Calculated properties

A (110) slab of VMnCoSi in F-43m (7.9 Å thick) was studied in PET-OMat-S (machine-learned potential), where its γ_surf equals 2.2 J/m2.
Within PBEsol, a (11-20) slab of BaLaAu2Sn2 in P-3m1 (9.6 Å thick) is found to have a γ_surf of 0.9 J/m2.
Within LDA, a (100) slab of alpha-tellurium(IV) oxide (12.1 Å thick) (remark: doubtful: it includes the strain energy of another functional's geometry) is found to have a γ_surf of 0.6 J/m2.
A (110) slab of BaSrPt in F-43m (15.8 Å thick) was studied in PBEsol, where its γ_surf equals 0.5 J/m2.
The (110) surface of BaCuSn in C2/m (16.6 Å film) was studied in HSE06 (remark: doubtful: it includes the strain energy of another functional's geometry), where its γ_surf equals 0.7 J/m2.
A (010) slab of Ag3Cu4 in Cm (4.1 Å thick) was studied in r2SCAN, where its γ_surf equals 1.4 J/m2.
Within r2SCAN, a (11-20) slab of ordered Cd0.75Zn0.25S0.5Te0.5 in P3m1 (6.4 Å thick) is found to have a γ_surf of 0.3 J/m2.
A (010) slab of MgZr3Pt2PdIn2 in Amm2 (19.6 Å thick) was studied in SevenNet-0 (machine-learned potential), where its γ_surf equals 1.2 J/m2.
The (11-20) surface of LaScO3 in P-6m2 (8.9 Å film) was studied in HSE06, where its γ_surf equals 1.8 J/m2.
Within HSE06, the (311) surface of L12 Ni3Fe in Pm-3m (4.2 Å film) (remark: doubtful: it includes the strain energy of another functional's geometry) is found to have a γ_surf of 2.4 J/m2.
A (110) slab of Sr4Mg3Al in P4/mmm (5.7 Å thick) was studied in HSE06 (remark: doubtful: it includes the strain energy of another functional's geometry), where its γ_surf equals 0.5 J/m2.
Within HSE06, a (100) slab of Sr6MgAg in I4/mmm (5.7 Å thick) (remark: doubtful: it includes the strain energy of another functional's geometry) is found to have a γ_surf of 0.4 J/m2.
A (010) slab of ordered Cd0.2Hg0.4Zn0.4Se in Imm2 (6.3 Å thick) was studied in r2SCAN+D4+SOC (remark: doubtful: it includes the strain energy of another functional's geometry), where its γ_surf equals 0.4 J/m2.
A (110) slab of ZrRuRhGa in F-43m (6.6 Å thick) was studied in PET-OMat-S (machine-learned potential), where its γ_surf equals 1.8 J/m2.
A (110) slab of DyTl in Pm-3m (8.0 Å thick) was studied in MACE-MPA-0 (machine-learned potential), where its γ_surf equals 0.7 J/m2.
A (001) slab of ScAsSe in Pnma (9.0 Å thick) was studied in PBEsol, where its γ_surf equals 0.8 J/m2.
Within SevenNet-0 (machine-learned potential), a (10-10) slab of Au5CuSn6 in P-31m (12.9 Å thick) is found to have a γ_surf of 0.4 J/m2.
Within MACE-MPA-0 (machine-learned potential), a (11-20) slab of BaLaPd2Ga2 in P-3m1 (6.8 Å thick) is found to have a γ_surf of 0.7 J/m2.
Within MS0, a (11-20) slab of ordered Mg0.2Hg0.4Zn0.4Te in R3m (4.5 Å thick) (remark: doubtful: it includes the strain energy of another functional's geometry) is found to have a γ_surf of 0.2 J/m2.
Within HSE06, the (110) surface of Ca2PdAu in Fm-3m (10.0 Å film) (remark: doubtful: it includes the strain energy of another functional's geometry) is found to have a γ_surf of 0.6 J/m2.
Within HSE06, a (10-11) slab of Y4Ir2Pd in R-3m (12.3 Å thick) (remark: doubtful: it includes the strain energy of another functional's geometry) is found to have a γ_surf of 1.4 J/m2.
The (101) surface of Nb5Mo4Cu in P4/mmm (9.4 Å film) was studied in HSE06 (remark: doubtful: it includes the strain energy of another functional's geometry), where its γ_surf equals 3.0 J/m2.
Within HISS, a (110) slab of WRu3CoSi5 in P4mm (6.2 Å thick) (remark: doubtful: it includes the strain energy of another functional's geometry) is found to have a γ_surf of 1.7 J/m2.
A (110) slab of Ti7Nb3 in C2/m (13.0 Å thick) was studied in r2SCAN (remark: doubtful: it includes the strain energy of another functional's geometry), where its γ_surf equals 2.1 J/m2.